DFT results

When monoclinic (P21/c) ZrO2 with Ba on 3.12% of the cation sites and compensating vacancies on 1.56% of the O sites (clamped to the polar phase's (001) plane at -2% biaxial strain, in its own lowest orientation, one quasi-random Zr31BaO63 cell) is calculated with r²SCAN+rVV10 (remark: not checked against measurements), the direction-averaged clamped-strain static permittivity is 19.2, the out-of-plane static permittivity at fixed strain, long axis along the film normal and twofold axis in plane is 16.7, the ε$_{∞}$ (mean) is 4.91, the smallest eigenvalue of the static ε$_{r}$ tensor at zero strain change is 16.3, the middle eigenvalue of the static dielectric tensor at fixed strain is 20.3 and the highest principal static k value at fixed strain is 20.9.